Calculated properties

| Formula | Symmetry | Case | Theory | Remark | Result |
|---|---|---|---|---|---|
| fluorite-type NiSi$_{2}$ | - | - | PBEsol | - | elastic constant C44 76.35 GPa; Poisson's ratio (Hill average) 0.351; longitudinal speed of sound in a polycrystal 6.871 km/s; transverse speed of sound in a polycrystal 3.290 km/s; elastic Debye temperature 468.0 K |
| AgCu$_{11}$Al$_{4}$ | P$\bar{4}$m2 | - | PET-OMAD-S (machine-learned potential) | without LO-TO splitting | highest zone-center phonon 281 cm-1 |
| Na$_{2}$TaNbO$_{6}$ | R3 | - | vdW-DF-C09 | - | calculated smallest direct gap 2.547 eV |
| WSn2ReS8 | P3m1 | - | PBE+D3(BJ) | - | formation energy -0.4 eV/atom |
| wurtzite ZnS | P63mc | -3.6% biaxial strain in the (11-20) plane | PET-OMat-S (machine-learned potential) | - | energy relative to the unstrained cell 21.26 meV/atom; mean in-plane stress, positive in tension -4.485 GPa |
| PdNiIn$_{2}$Sn$_{4}$ | P$\bar{3}$m1 | - | PBEsol | - | volume 23 Å³/atom |
| cubic SrF$_{2}$ | - | under biaxial strain of +2.4% in the (110) plane, other dimensions fixed | GW (G0W0 from PBE) | - | calculated band gap 10.0 eV |
| InGaBiCl | P3m1 | - | LDA | - | density of states within about 0.2 eV of the Fermi level 0.334 states/eV per atom |
| BiAsSTe2 | R3m | - | PBE+D3(BJ) | - | volume 27 Å³/atom |
| NbTi$_{5}$C$_{2}$N$_{2}$ | C2 | - | GFN1-xTB (tight binding) | without LO-TO splitting | highest zone-center phonon 598 cm-1 |
| ScInN$_{2}$ | R$\bar{3}$m | - | HSE06+D3(BJ) | - | calculated smallest direct gap 3.447 eV |
| HfZrS$_{2}$Se$_{2}$ | Cm | ε = +2.25% along [001], all other strain components zero | PBE | - | calculated smallest direct gap 0.542 eV |
| AlBP$_{2}$ | P$\bar{3}$m1 | - | optB86b-vdW | - | volume 14 Å³/atom |
| PtCuAl4 | Cmmm | - | PET-MAD-S 1.6 (machine-learned potential) | - | formation energy -0.4 eV/atom |
| In$_{5}$AlN$_{6}$ | R3 | - | PET-OMAD-S (machine-learned potential) | - | formation energy -0.2 eV/atom |
| CoRhAl2 | P4/mmm | - | AM05 | - | magnetic moment 0.0 μB/atom |
| Be$_{2}$C | Fm$\bar{3}$m | under biaxial strain of +2.4% in the (110) plane, other dimensions fixed | PBEsol | - | static dielectric constant 16 |
| tetragonal Mo$_{5}$Si$_{3}$ | I4/mcm | (001) biaxial strain, ε = +0.5% | PBE | - | density of states within about 0.4 eV of the Fermi level 0.659 states/eV per atom; energy relative to the unstrained cell 1.010 meV/atom; mean in-plane stress, positive in tension 2.423 GPa |
| SbZn$_{3}$ | Pm$\bar{3}$m | - | PET-OMAD-S (machine-learned potential) | - | formation energy 0.2 eV/atom |
| HfSnO$_{4}$ | Cmmm | shear strain of +1.5% between the [010] and [001] directions | PBEsol | - | calculated smallest direct gap 2.290 eV |
| GeScSbTe$_{4}$ | - | free-standing 2D crystal | HSE06 | doubtful | electron affinity 5.0 eV |
| TiMo2ReTe8 | P-6m2 | at 4 GPa | rev-vdW-DF2 | - | volume 24 Å³/atom |
| Si$_{2}$C$_{3}$ | I$\bar{4}$m2 | uniaxial [001] strain of +2.4% | PBEsol | without LO-TO splitting | highest zone-center phonon 998 cm-1 |
| SnC | P6$_{3}$mc | (0001) biaxial strain, ε = +1% | GLLB-SC | - | calculated band gap 1.1 eV |
| α-LiBO$_{2}$ | - | uniaxial [001] strain of -2.25% | PBEsol | - | lowest optical phonon at the zone centre (negative if imaginary) 103.5 cm⁻¹; mean electronic relative permittivity 2.694; long-wavelength refractive index (mean over directions) 1.641 |
| Sr$_{3}$V$_{2}$O$_{5}$F$_{2}$ | I4/mmm | - | PBE+U | - | largest spin moment on one atom 1.810 μB |
| Mg$_{3}$ZnO$_{4}$ | Pm$\bar{3}$m | - | MACE-MPA-0 (machine-learned potential) | - | elastic Debye temperature 744.5 K |
| SnSiS2Se2 | - | sheet, +1.2% biaxial strain in its plane | PBEsol+D3(BJ) | doubtful | electron affinity 5.5 eV |
| NbCoNiSi$_{2}$ | I$\bar{4}$m2 | - | PBE | - | calculated band gap 0.0 eV |
| NaAlGe | F$\bar{4}$3m | - | LDA | - | Poisson's ratio (Hill average) 0.216; longitudinal speed of sound in a polycrystal 5.514 km/s; transverse speed of sound in a polycrystal 3.320 km/s; elastic Debye temperature 400.7 K |
| WReS$_{2}$Se$_{2}$ | Pm | - | LDA | - | density of states within about 0.4 eV of the Fermi level 0.392 states/eV per atom |
| Ru$_{7}$Co | Im$\bar{3}$m | in the Fe$_{7}$Co lattice | PBEsol | - | calculated band gap 0.0 eV |